Computed values

Formula, Space group, Method, Remark, Total magnetic moment per atom [μB/atom]
Zn2In2N3F, P-4m2, r2SCAN+rVV10, -, 0.00
orthorhombic K2 Se3, No. 36, r2SCAN, -, 0.00
orthorhombic Dy2 O1 S2, No. 62, r2SCAN, 4f moments left out, 0.00
TeICl, P21/m, r2SCAN+D4, -, 0.00
Li2UF6, P321, r2SCAN+U, -, 0.00
tetragonal H2 Hf4 Pd1, No. 139, PBEsol, -, 0.00
ZnGa2AsP2H3Se, P21, HSE06, -, 0.00
hexagonal Sn1 Ti1, No. 191, r2SCAN, -, 0.00
LiIn3Br6, P21/c, r2SCAN+rVV10, -, 0.00
monoclinic K1 O1 Rb2 S3 Ta1, No. 8, LDA, -, 0.00
monoclinic Ir1 Rh4 Sc1, No. 12, r2SCAN, -, 0.00
rhombohedral Mo1 O3, No. 161, r2SCAN, -, 0.00
B19 AuCd, -, r2SCAN, -, 0.00
SrOs4Sb12, Im-3, r2SCAN, -, 0.00
cubic Ag1 Hg2 Sc1, No. 225, PBEsol, -, 0.00
cubic Co1 H6 Mg1 Na1, No. 216, r2SCAN, -, 0.00
tetragonal ordered MgCuGe₀.₅Si₀.₅, No. 129, r2SCAN, -, 0.00
orthorhombic F5 H3 Sr1, No. 64, r2SCAN, -, 0.00
orthorhombic Cs1 H5 Na1 Rh1, No. 25, r2SCAN, -, 0.00
orthorhombic O7 Tl2 W2, No. 38, r2SCAN+rVV10, -, 0.00
fergusonite-type NdTaO₄, -, r2SCAN, 4f moments left out, 0.00
rhombohedral ordered Na₀.₅Li₀.₅NbN₂, No. 166, r2SCAN, -, 0.00
Th5ScSi4, P4/m, r2SCAN, -, 0.00
tetragonal Al2 Cu2 Yb1, No. 139, r2SCAN, -, 0.00